formula, space group, case, theory, remark, result
structurally amorphous Ni48Al12O40, -, "melt-quenched, begun with parallel moments", r2SCAN on PBEsol geometries, "its elements have begun to separate, so it may depend on the cell's size; this functional tends to overestimate metals' moments; a learned potential made the glass", average size of the atomic magnetic moments 0.41 μ_B; largest local magnetic moment magnitude 1.36 μ_B
NiAl, Pm-3m, "Ta randomly substituted for Al, 6.1 per 100 lattice sites, or 12% of the Al sites, begun with parallel moments", PBEsol, -, average magnitude of the atomic magnetic moments 0.00 μ_B; maximum absolute atomic magnetic moment 0.00 μ_B
VSi2, P6_222, "oxygen atoms inserted at random interstitial positions, 12.2 per 100 lattice sites, begun with parallel moments", r2SCAN on PBEsol geometries, "some moments ended antiparallel, which may not be the lowest order; the interstitials may not be on their most stable site; this functional tends to overestimate metals' moments", average magnitude of the atomic magnetic moments 0.08 μ_B; maximum absolute atomic magnetic moment 1.23 μ_B
structurally amorphous Co35Ta65, -, "melt-quenched, begun with parallel moments", r2SCAN on PBEsol geometries, this functional tends to overestimate metals' moments; a learned potential made the glass, average size of the atomic magnetic moments 0.12 μ_B; largest local magnetic moment magnitude 1.15 μ_B
CoSi2, Fm-3m, "antisite disorder, long-range order parameter 0.89, where 1 is ordered and 0 random, begun with parallel moments", PBEsol, -, average magnitude of the atomic magnetic moments 0.02 μ_B; maximum absolute atomic magnetic moment 1.02 μ_B
V3Si, Pm-3n, "random vacancies on the Si sublattice, 6.2 per 100 lattice sites, or 25% of the Si sites, begun with parallel moments", LDA on PBEsol geometries, many defects may have changed form on relaxing, average magnitude of the atomic magnetic moments 0.00 μ_B; maximum absolute atomic magnetic moment 0.00 μ_B
Ni2Si, Pnma, "Ni randomly substituted for Si, 6.2 per 100 lattice sites, or 19% of the Si sites, begun with parallel moments", LDA on PBEsol geometries, -, average magnitude of the atomic magnetic moments 0.00 μ_B; maximum absolute atomic magnetic moment 0.00 μ_B
Cu, Fm-3m, "randomly placed Mo atoms on Cu sites, 5.8 per 100 lattice sites, begun with parallel moments", PBEsol, relaxed without spin, average magnitude of the atomic magnetic moments 0.00 μ_B; maximum absolute atomic magnetic moment 0.00 μ_B